Calculated properties

## β-CSi, C_i, global-minimum configuration found for each charge state
hybrid DFT (HSE06) results
remark: the spin is unsure; not checked against measurements
formation energy change ΔE_form of the defect in charge state 0 for a -1.5% hydrostatic change in cell volume: 287 meV
formation energy change ΔE_form of the defect in charge state 0 for a +1.5% hydrostatic change in cell volume: -279 meV
E_f(ε) − E_f(0) for charge state q = 0, biaxial strain ε = -2% in the (001) plane, most favorable orientation: 182 meV
E_f(ε) − E_f(0) for charge state q = 0, biaxial strain ε = +2% in the (001) plane, most favorable orientation: -648 meV
ΔE_form (-1% strain, uniaxial stress ∥ [110], q = 0, most stable orientation): 49 meV
ΔE_form (+1% strain, uniaxial stress ∥ [110], q = 0, most stable orientation): -179 meV

## B1-MgO/B1-BeO (110) superlattice, 5/1 cation-layer stacking, stress-free
r2SCAN+rVV10 results
remark: not checked against measurements
total energy referenced to 0.833 NaCl-type MgO plus 0.167 wurtzite-type BeO: 171.3 meV per formula unit

## wurtzite AlN with Zn on 16.7% of the cation sites and Ti on 16.7% of the cation sites, (0001) film at +2% biaxial strain, one quasi-random Al32Zn8Ti8N48 cell
DFT (PBEsol) results
remark: the same calculation in r2SCAN+rVV10 missed its lab check
thickness-mode electromechanical coupling coefficient kt²: 16.9 %

## β-Si3N4(0001) with 6.0 Cl and 6.0 NH per nm², etch step (*N)2(*NH)SiCl + H2O(g) → (*N)2(*NH)Si(OH) + HCl(g) (H2O replacing Cl), 1.50 nm² cell
transition-state theory on HSE06-D3(BJ)//r2SCAN+rVV10 with a CCSD(T) cluster correction results
remark: r2SCAN+rVV10 missed its lab check on barriers
log10 of the reaction rate per free site in s⁻¹ from the gas phase at 1 Torr and 25 °C: -22.4
log10 of the reaction rate per free site in s⁻¹ from the gas phase at 1 Torr and 250 °C: -12.1
log10 of the reaction rate per free site in s⁻¹ from the gas phase at 1 Torr and 600 °C: -6.5
log10 of the forward rate constant (s⁻¹) at 25 °C, starting from the adsorbed reactant: -16.1